BeSiN2 [P-42c]; DFT (r2SCAN); density ρ: 3.26 g cm⁻³; formation energy with respect to competing phases: 6 meV atom⁻¹; cohesive energy E_c: 5.90 eV per atom; vs experiment: BeSiN2 (wurtzite, P63mc): density 3.12 g/cm³ (pycnometric)
W2Be2C3 [P63/mmc]; DFT (r2SCAN); elastic shear modulus: 273 GPa; elastic modulus: 640 GPa
TlCu3S2 [C2/m]; hybrid DFT (HSE06); computed E_g: 1.1 eV
Sc2MgTiB4N2 [P2/m]; DFT (r2SCAN); bulk modulus B_0: 198 GPa
ZrRhIn [P-62m]; DFT (r2SCAN); formation energy from the elements: -0.7 eV per atom
Mg4NiO5 [P-3m1]; r²SCAN+U; net magnetization: 0.0 μB/atom
AgP2 [P21/c], temperature: 300; r²SCAN+rVV10; c-axis lattice thermal conductivity at room temperature from the Boltzmann transport equation with r2SCAN: 1.53 W/m·K
Cu2ZnGaTe4 [I-42m]; r²SCAN+rVV10; formation energy from the elements: -0.3 eV per atom
Al6Sb4O15 [P3]; DFT (r2SCAN); elastic shear modulus: 31 GPa; elastic modulus: 75 GPa
ScMnCo4Al2 [P4/mmm]; DFT-PBEsol; largest atom-resolved magnetic moment: 2.56 μB; saturation magnetization: 0.49 T; unsigned degree of spin polarisation at E_F: 91 %; FM stabilisation energy against the most favourable competing order: 91 meV per magnetic atom
MgCu2 [P63/mmc]; DFT (r2SCAN); net magnetization: 0.0 μB/atom
Ba2ZnN2 [I4/mmm], temperature: 600, bands: hse06, carriers: electrons, doping: 19; AMSET without the carriers' screening of phonons (r²SCAN's bands fitted to HSE06's, with spin-orbit coupling); n-type Seebeck coefficient S (10¹⁹ cm⁻³, 600 K, AMSET): -397 uV/K; maximum n-type power factor at 600 K (AMSET): 6.6 μW/(cm K²); peak n-type thermoelectric power factor S²σ at 600 K along the most favorable axis, from AMSET: 11.5 μW/(cm K²); AMSET n-type PF_best/PF_worst at 600 K and the optimal doping for the best axis: 2.8; peak dimensionless figure of merit for electron carriers at 600 K with an assumed phonon thermal conductivity κ_ph: 0.28
Mo3Te3I [R-3], start: r²SCAN; G0W0@r²SCAN; τ_e at 2 eV (G₀W₀): 5.9 fs; electron IMFP at 2 eV (G0W0): 1.0 nm; τ_h at 2 eV (G₀W₀): 3.0 fs; hole IMFP at 2 eV (G0W0): 0.5 nm; electron IMFP at 5 eV (G0W0): 0.7 nm
Zn5Ga12O2N14 [Pnnm]; DFT (r2SCAN); formation energy from the elements: -0.7 eV per atom
Fe3O2F4 [P42/mnm], temperature: 300, grain: 50; r²SCAN+U (remark: without scattering by spins); largest principal value of the r2SCAN+U BTE lattice thermal conductivity tensor at room temperature: 9.23 W/m·K; orientation-averaged κ_ph at room temperature with all elements monoisotopic (Boltzmann transport, r2SCAN with a Hubbard U correction): 9.13 W/m·K; κ_L along a at room temperature (BTE, r2SCAN+U): 9.23 W/m·K; lattice thermal conductivity along the b axis at room temperature (BTE, r2SCAN+U): 9.23 W/m·K; lattice thermal conductivity along the c axis at room temperature (BTE, r2SCAN+U): 8.80 W/m·K
CaVO3 [P21/c]; r²SCAN+U; largest atom-resolved magnetic moment: 0.84 μB; saturation magnetization: 0.22 T; FM stabilisation energy against the most favourable competing order: 7 meV per magnetic atom